Simulation summary

We ran PBEsol on BaBi2ZrO6 (space group R3) and found that its calculated minimum direct band gap is 3.036 eV.

We ran SOGGA on cubic Ni3AuS (space group Pm-3m) (remark: doubtful) and found that its DOS within ~0.2 eV of EF is 0.542 states/eV per atom.